Task: estimate the r2SCAN+rVV10 result for RhCrCs2S4 (space group C2/c).
Answer: sulfur 3p occupation number per atom 4.6 and occupied S 3p band centre relative to the VBM -3.62 eV

Q: What does r2SCAN+rVV10 give for C18H36B20Cu2 (space group P-1)?
A: The copper 3d occupation number per atom is 9.7, the occupied Cu 3d band centre relative to the VBM is -0.95 eV, the boron 2p occupation number per atom is 2.3, the occupied B 2p band centre relative to the VBM is -4.64 eV, the carbon 2p occupation number per atom is 3.1 and the occupied C 2p band centre relative to the VBM is -5.67 eV.